First-principles data

O-precovered Ru(0001) (0.25 ML, hcp sites, 2×2), C atom (bonded to 3 H and N; C-N 1.46 Å; one of 4 alike) of intact adsorbed HfCp(NMe2)3, surface concentration Γ = 0.99 nm⁻² by RPBE ΔSCF on r2SCAN+rVV10 geometries (remark: not checked against measurements) → core-level C 1s binding-energy shift (relative to C bonded to 3 H and N in gaseous HfCp(NMe2)3, after adding the adsorbate-free surface's work function) -0.38 eV
dried non-crystalline SiO₂ with strained, surface-exposed Si and free OH at an areal density of 1.4 nm⁻², C atom (bonded to 3 H and C) of intact adsorbed EtSH, surface concentration Γ = 0.69 nm⁻² by PBEsol ΔSCF on r2SCAN+rVV10 geometries (remark: not checked against measurements; one small patch, and a learned potential made the glass; the surface is metastable, as it has a lower form; at best metastable, as a reacted form is lower) → core-level C 1s binding-energy shift (relative to C bonded to 3 H and C in gaseous EtSH) 0.35 eV
HfO₂(1̄11) (monoclinic, hydroxylated, 2.3 terminal OH nm⁻² + 2.3 bridging OH nm⁻²), C atom (bonded to H, N and C) of intact adsorbed pyrrole, surface concentration Γ = 0.76 nm⁻² by HSE06 ΔSCF on r2SCAN+rVV10 geometries (remark: not checked against measurements) → core-level C 1s binding-energy shift (relative to C bonded to H, N and C in gaseous pyrrole) -0.42 eV
β-Si₃N₄(0001) surface with 6.0 NH₂ and 6.0 NH groups per nm², C atom (in C4H14HfN3; bonded to 3 H and N; one of 4 alike) of the adsorbed product of the step N-Hf(NMe2)3* + NH3 → N-Hf(NH2)(NMe2)2* + HNMe2 (earlier: Hf(NMe2)4 binds at N-H and loses NMe2 as HNMe2), surface concentration Γ = 0.67 nm⁻² by r2SCAN ΔSCF on r2SCAN+rVV10 geometries (remark: not checked against measurements; the product may have lower forms) → core-level C 1s binding-energy shift (relative to C bonded to 3 H and N in gaseous Hf(NMe2)4) -1.79 eV, initial-state part of the C 1s shift (relative to C bonded to 3 H and N in gaseous Hf(NMe2)4) -1.02 eV, final-state (screening) part of the C 1s shift (relative to C bonded to 3 H and N in gaseous Hf(NMe2)4) -0.77 eV
clean Ir(111) surface, C atom (bonded to 2 H, O and C; one of 4 alike) of intact adsorbed Si(OEt)4, surface concentration Γ = 0.98 nm⁻² by RPBE ΔSCF on r2SCAN+rVV10 geometries (remark: not checked against measurements) → core-level C 1s binding-energy shift (relative to C bonded to 2 H, O and C in gaseous Si(OEt)4, after adding the adsorbate-free surface's work function) -0.47 eV
Si(100)(2×1) with 0.5 ML OH and 0.5 ML H paired on each dimer, with OH confined to one side of the row, C atom (bonded to 3 H and C; one of 3 alike) of intact adsorbed GaEt3, surface concentration Γ = 0.85 nm⁻² by HSE06 ΔSCF on r2SCAN+rVV10 geometries (remark: not checked against measurements) → core-level C 1s binding-energy shift (relative to C bonded to 3 H and C in gaseous GaEt3) -1.54 eV
bare RuAl(110), C atom (in CO; bonded to O, and to Ru of the surface) of reacted COS (split into CO (on Ru) and S (on Al and Ru)), coverage 1.00 per nm² by RPBE ΔSCF on r2SCAN+rVV10 geometries (remark: not checked against measurements; other products may be lower) → core-level C 1s binding-energy shift (relative to C bonded to O and S in gaseous COS, after adding the adsorbate-free surface's work function) -4.93 eV
bare Si₀.₅Ge₀.₅(100) in the p(2×2) buckled-dimer reconstruction, C atom (in C3H9Si; bonded to 3 H and Si; one of 3 alike) of reacted SiMe3Cl (split into C3H9Si (on Ge) and Cl (on Si)), surface concentration Γ = 0.82 nm⁻² by r2SCAN ΔSCF on r2SCAN+rVV10 geometries (remark: not checked against measurements; one random arrangement of the alloy; other products may be lower) → core-level C 1s binding-energy shift (relative to C bonded to 3 H and Si in gaseous SiMe3Cl) -1.18 eV, initial-state part of the C 1s shift (relative to C bonded to 3 H and Si in gaseous SiMe3Cl) 0.43 eV, final-state (screening) part of the C 1s shift (relative to C bonded to 3 H and Si in gaseous SiMe3Cl) -1.61 eV
amorphous Al₂O₃ bearing 7.2 OH groups per square nanometer, C atom (bonded to N and 3 C) of intact adsorbed tBuNH2, surface concentration Γ = 0.90 nm⁻² by HSE06 ΔSCF on r2SCAN+rVV10 geometries (remark: not checked against measurements; one small patch, and a learned potential made the glass; the surface is metastable, as it has a lower form) → core-level C 1s binding-energy shift (relative to C bonded to N and 3 C in gaseous tBuNH2) 0.58 eV
bare NiAl(110), C atom (bonded to 3 H and Al; one of 2 alike) of intact adsorbed AlMe2Cl, coverage 1.08 per nm² by PBEsol ΔSCF on r2SCAN+rVV10 geometries (remark: not checked against measurements) → core-level C 1s binding-energy shift (relative to C bonded to 3 H and Al in gaseous AlMe2Cl, after adding the adsorbate-free surface's work function) -2.26 eV
SiO₂/4H-SiC(112̄0) system with nitrogen incorporation, C atom (bonded to 1 H at 1.08 Å and 3 Si at 1.85 to 1.89 Å; bonded to the added H; 2.2 Å into the 4H-SiC from the interface) at a Si vacancy with added 4 H (charge 0; 1.9 Å into the 4H-SiC from the interface) in a stack by PBEsol ΔSCF on HSE06 geometries (remark: atoms' shifts narrowly missed their lab check; one small model of the interface) → core-level C 1s binding-energy shift (relative to the mean line inside the 4H-SiC without the defect) 0.08 eV, initial-state part of the C 1s shift (relative to the mean line inside the 4H-SiC without the defect) -0.30 eV, final-state (screening) part of the C 1s shift (relative to the mean line inside the 4H-SiC without the defect) 0.38 eV